First-principles data

compound & symmetry & system & functional & remark & result \\
\hline
As$_4$BaCaPd$_4$ & I4/mmm & - & WC & doubtful: it includes the strain energy of another functional's geometry & formation energy per atom -0.72 eV per atom \\
Co & - & (110) film, about 9 Å thick & GGA-PBE & - & magnetization M 1.69 Bohr magnetons per atom \\
AsI$_6$La & R3 & - & PBE+D3(BJ) & - & average electron effective mass 1.51 m_e \\
AsGa$_2$N & - & (11$\bar{2}$0) surface slab, ca. 7 Å thick, in the ordered crystal's own setting, outermost As sites occupied by Sb & HSE06 & - & computed band gap 1.21 eV \\
S$_2$V & P$\bar{3}$m1 & freestanding sheet, 2 monolayers & PBE+D3(BJ) & - & work function 5.53 eV \\
Sn & P6$_3$/mmc & - & GGA-PBE & - & electronic density of states near the Fermi level (within about 0.4 eV) 0.090 states/eV per atom \\
Al$_2$CoRu & P4/mmm & (110) surface plane, 8.2 Å slab & GGA-PBE & - & work function 4.76 eV \\
demicheleite-(I) (BiIS) & - & (010) surface plane, 4.2 Å slab & PBE+D3 & doubtful: it includes the strain energy of another functional's geometry & surface energy per unit area 0.36 J/m^2 \\